When a defect pair of gallium substituting for aluminum and yttrium substituting for aluminum in sapphire (alumina) (charge +1, spin 1/2, about C1 symmetry, nucleus: O with 2 Al at 1.86 to 1.94 Å, 1 Ga at 1.94 Å and 1 Y at 2.13 Å, 2.32 Å from the atom with the most spin) is calculated with r²SCAN on HSE06 geometries, the quadrupole coupling eQVzz/h of ¹⁷O is 2.42 MHz and the net spin on the atom (in its Voronoi cell) is 0.144 electrons.
We ran r²SCAN on HSE06 geometries on yttrium substituting for hafnium in o-hafnium oxide [Pca21] (charge +1, spin 1, about C1 symmetry, nucleus: O with 3 Hf at 2.13 to 2.27 Å and 1 O at 2.33 Å, with the most spin) (remark: a lower, rearranged state exists; the defect's images may have set the spin's place; the electron may be partly the host's own) and found that its quadrupole coupling eQVzz/h of ¹⁷O is -7.39 MHz and its net spin on the atom (in its Voronoi cell) is 0.518 electrons.